DFT results

According to HSE06, with the vacuum from r2SCAN+rVV10, the (010) face of βII-trilithium vanadate has an electron affinity by HSE06 at the most stable face of 1.75 eV.
According to r2SCAN meta-GGA, BaCaPd4Si4 (No. 123) has a shear modulus of 34 GPa and a Young's modulus of 88 GPa.
At the r2SCAN meta-GGA level, CsBa2ReO6 (No. 14) shows a bulk modulus of 56 GPa.
According to r2SCAN meta-GGA, Ta2As (P4/nmm) has a shear modulus of 79 GPa and a Young's modulus of 194 GPa.